{"compound": "KCuS", "space_group": "Pnma", "method": "r2SCAN", "cell volume per atom [Å³ per atom]": 29.4}